Calculated properties

Within r2SCAN on HSE06 geometries, C on O's site next to a vacancy of O in HfZrO4 (Pc) (polar orthorhombic phase, Hf and Zr in alternate (001) planes, charge -1, spin 1/2, on the O site with 1 Hf and 2 Zr at a mean 2.11 Å and the O site with 2 Hf and 2 Zr at a mean 2.19 Å, about C1 symmetry, nucleus: Hf with 6 O at 2.09 to 2.29 Å and 1 C at 2.15 Å, 6.35 Å from the atom with the most spin) (remark: this charge is never the stable one) is found to have a spin-up minus spin-down electron count in the atom's Voronoi cell of 0.020 electrons.